{"compound": "W", "space_group": "Im-3m", "system": "W migration by the vacancy mechanism, path: a nearest-neighbour hop", "method": "DFT-PBEsol", "remark": "this method missed its lab check", "lowest principal value of the saddle's elastic dipole less the ground state's orientation average (positive if it expands the crystal) [eV]": -5.0, "middle principal value of the saddle's elastic dipole less the ground state's orientation average (positive if it expands the crystal) [eV]": 4.3, "highest principal value of the saddle's elastic dipole less the ground state's orientation average (positive if it expands the crystal) [eV]": 4.3}
{"compound": "AlCl3 adsorbed on bare Cu(100)", "system": "coverage 0.99 per nm², intact", "method": "vdW-DF2", "shortest bond from adsorbate Al to surface Cu [Å]": 2.66}